Calculated properties

Within DFT-r2SCAN, I at the Te position in tetragonal Nb5Te4 (#87) (site fraction 1/12) (remark: doubtful: the cells may differ in a second way, such as a distortion that only some of them made, so their differences needn't come from the stated change) is found to have a lattice parameter along the a axis of 10.23 Å, a unit-cell parameter c of 4.157 Å, an avg. dopant–NN distance (6 neighbors) of 3.006 Å and a change in cell volume per atom of 8.859 %.